First-principles data

At the HSE level, Ga₂SnO₄ in Ama2 shows an a-axis lattice constant of 8.499 Å, a unit cell dimension b of 9.628 Å and a lattice parameter c of 5.183 Å.
At the r²SCAN level, Ru₃Nb₅ in P4/mmm shows an a-axis lattice constant of 3.182 Å, a lattice parameter c of 12.92 Å, a crystal density of 9.746 g/cm3, an average nearest-neighbor distance ⟨dNN⟩ of 2.744 Å and a minimum distance between any two atoms of 2.734 Å.
At the r²SCAN level, S replacing O in Al₂MgO₄ spinel in Fd-3m (1 in 32) shows an a-axis lattice constant of 8.145 Å, an average distance from the impurity site to the 4 nearest atoms of 2.262 Å and a relative change in volume per atom of 2.256 %.
According to r²SCAN, Ge substituting for In (site 2 of 2) in In4GaAlN6 in R3 (1 in 8) has an a-axis lattice constant of 5.852 Å, a lattice parameter c of 16.64 Å, an average distance from the impurity site to the 4 nearest atoms of 1.943 Å and a relative change in volume per atom of -1.370 %.